Mo(CO)5* → Mo(CO)4* + CO* on Mo(111) by r²SCAN+rVV10//rev-vdW-DF2 (remark: the same calculation in rev-vdW-DF2 missed its lab check) → forward barrier E_a,fwd, referenced to the adsorbed reactant 0.17 eV
the reaction RhO(Cp)* → RhO* + (Cp)* on Rh(111) by RPBE//rev-vdW-DF2 (remark: DFT didn't follow the whole path) → forward barrier E_a,fwd, referenced to the adsorbed reactant 1.14 eV
the reaction Ta(N(CH3)2)3(NH3)* → Ta(N(CH3)2)3* + NH3* on N-terminated ε-TaN(10-11) by rev-vdW-DF2 (remark: this method missed its lab check) → forward barrier E_a,fwd, referenced to the adsorbed reactant 0.59 eV
reaction RuCp2* → Ru(Cp)* + (Cp)* on Ru(10-15) precovered with 1.8 (Cp) per nm², slab area 1.69 × 10⁻¹⁴ cm² per cell by optB88-vdW//rev-vdW-DF2 (remark: the same calculation in rev-vdW-DF2 missed its lab check on clean surfaces' barriers; the barrier may be too high, as the path starts above the reactants' lowest state) → forward barrier E_a,fwd, referenced to the adsorbed reactant 0.61 eV, transition-state level on the energy profile, with the gas-phase reactant as zero -1.42 eV
reaction Ir(MeCp)(chd)* → Ir(MeCp)* + chd* on Ir(211), chd: 1,3-cyclohexadiene by RPBE//rev-vdW-DF2 (remark: DFT didn't follow the whole path; an earlier saddle may be higher) → forward barrier E_a,fwd, referenced to the adsorbed reactant 0.52 eV, transition-state level on the energy profile, with the gas-phase reactant as zero -1.43 eV
elementary step CHCHCHCHCHO* + * → CHCHCHCCHO* + H* on Cu(111) by rev-vdW-DF2 (remark: this method missed its lab check) → forward barrier E_a,fwd, referenced to the adsorbed reactant 1.12 eV
dissociation step *Al(CH3)2Cl2 → *Al(CH3)Cl2 + *CH3 on the Al-terminated (001) facet of theta-phase CuAl2 by r²SCAN+rVV10//rev-vdW-DF2 (remark: the same calculation in rev-vdW-DF2 missed its lab check) → forward barrier E_a,fwd, referenced to the adsorbed reactant 0.70 eV
splitting of CHCHCCH* into CHCHC* and CH* on the (010) face of NiSi terminated by nickel and silicon (b the shortest axis, c the longest) by optB88-vdW//rev-vdW-DF2 (remark: the same calculation in rev-vdW-DF2 missed its lab check; a much lower path may exist) → forward barrier E_a,fwd, referenced to the adsorbed reactant 1.91 eV